First-principles data

Ag9Ga2Sn16 (space group Cm) (far pair) was studied in AM05, where its density of states within about 0.4 eV of the Fermi energy equals 0.393 states/eV per atom. Within r2SCAN meta-GGA, the (110) surface of V2Au3 (space group P4/nmm) (4.6 Å film) (remark: not the ground state) is found to have a largest on-site spin moment of 2.513 μ_B.